DFT results

## Sc4Ir2Cu3 [No. 164]
DFT (r2SCAN) results
perceptual lightness L*: 76
a* (CIELAB colour): 2
yellowness (b*): 7
C* (CIELAB color): 7

## La2C2O [No. 15]
DFT (r2SCAN) results
perceptual lightness L*: 66
a* (CIELAB colour): 4
yellowness (b*): 22
C* (CIELAB color): 22

## Mg5ZnIn [No. 123]
DFT (r2SCAN) results
perceptual lightness L*: 92
a* (CIELAB colour): 1
yellowness (b*): -1
C* (CIELAB color): 1

## SmAu2In [Fm-3m]
DFT (r2SCAN) results
perceptual lightness L*: 88
a* (CIELAB colour): -3
yellowness (b*): 22
C* (CIELAB color): 23

## CrMn2Pt [No. 123]
DFT (r2SCAN) results
perceptual lightness L*: 81
a* (CIELAB colour): 0.00
yellowness (b*): 3
C* (CIELAB color): 3

## LaRhGa2 [P21/m]
DFT (r2SCAN) results
perceptual lightness L*: 78
a* (CIELAB colour): 1
yellowness (b*): 2
C* (CIELAB color): 3

## WPdPt [No. 44]
DFT (r2SCAN) results
perceptual lightness L*: 80
a* (CIELAB colour): 1
yellowness (b*): -1
C* (CIELAB color): 2

## Pd3Sn [No. 59]
DFT (r2SCAN) results
perceptual lightness L*: 80
a* (CIELAB colour): 1
yellowness (b*): 4
C* (CIELAB color): 4

## Y6C2PS3 [No. 12]
DFT (r2SCAN) results
perceptual lightness L*: 61
a* (CIELAB colour): -1
yellowness (b*): 2
C* (CIELAB color): 2

## Au2P3 [No. 12]
DFT (r2SCAN) results
perceptual lightness L*: 73
a* (CIELAB colour): -1
yellowness (b*): 0.00
C* (CIELAB color): 1

## CoGaGe2 [No. 63]
DFT (r2SCAN) results
perceptual lightness L*: 79
a* (CIELAB colour): 1
yellowness (b*): -1
C* (CIELAB color): 1

## SrCaBi [No. 129]
r²SCAN+rVV10 results
perceptual lightness L*: 63
a* (CIELAB colour): 6
yellowness (b*): -10
C* (CIELAB color): 12